Calculated properties

cubic Y<sub>3</sub>MgH<sub>8</sub> in Pm-3m, No. 221 was studied in r2SCAN, where its total magnetic moment per atom equals 0.1 Bohr magnetons per atom.
tetragonal La<sub>3</sub>Th in P4/mmm, No. 123 was studied in r2SCAN+rVV10, where its average volume per atom equals 35 A^3/atom.